Within r2SCAN meta-GGA, Co5Pt3Ge4 (Pm) is found to have a net spin moment of 0.55 μ_B/atom.
Within PBEsol+DMFT, Nb$_{4}$MnFe$_{5}$Al$_{2}$ (Amm2, #38) is found to have a calculated VBM–CBM gap of 0.00 eV.
V$_{\mathrm{N}}^{0}$ (next to 4 Ga) in Ga$_{5}$AlN$_{6}$ (C222, #21) (24-atom cell, from the pure elements) was studied in r2SCAN meta-GGA, where its formation energy equals 4.02 eV.
Within HSE06 hybrid DFT, Li$_{\mathrm{i}}^{0}$ in GeSi$_{6}$C$_{6}$Sn (Cm, #8) (42-atom cell) is found to have an average DOS within approximately ±0.4 eV of the Fermi level of 0.093 states/eV per atom.
HfTaW$_{2}$Si$_{2}$ (Fmm2, #42) was studied in HSE12, where its average DOS within approximately ±0.4 eV of the Fermi level equals 0.471 states/eV per atom.
Within r2SCAN+D3(BJ)-ATM, Cu$_{2}$Ge$_{3}$O$_{8}$ (C2/m, #12) (remark: not the ground state) is found to have an E$_{f}$ of -1.44 eV atom⁻¹.
Within PET-OMAD-S (machine-learned potential), Al$_{\mathrm{In}}^{0}$ (site 4 of 4) in In$_{4}$Al$_{2}$P$_{5}$Sb (P1, #1) (48-atom cell, from the pure elements) is found to have a formation energy of -0.61 eV.
Within GGA-PBEsol, Cd$_{\mathrm{Li}}$ (7-fold site) in Li$_{3}$CeSb$_{2}$ (P$\bar{3}$m1, #164) (1 in 27) is found to have a cell parameter a of 4.543 Å, a c of 7.259 Å, a mean dopant-site bond length (CN = 7) of 2.888 Å and a relative change in volume per atom of 0.499 %.
Within GGA-PBEsol, Ni$_{3}$Ge$_{4}$ (C2/m, #12) is found to have an E$_{f}$ of -0.31 eV atom⁻¹.
Within r2SCAN meta-GGA, Be$_{2}$Cu$_{4}$SiGeSe$_{8}$ (Imm2, #44) is found to have an atomic volume of 20.1 Å^3/atom.
Fe$_{\mathrm{W}}$ in D019 WIr$_{3}$ (1 in 6) was studied in r2SCAN meta-GGA, where its ΔE$_{sub}$ equals 0.55 eV.
A neutral Al vacancy (site 1 of 8) in Al8PAs5Sb2 (Cm) (32-atom cell, from the pure elements) was studied in SevenNet-0 (machine-learned potential), where its formation energy equals 2.11 eV.